First-principles data

We ran r2SCAN on Ti2SiO5 in I41/amd and found that its calculated bandgap energy is 0.32 eV.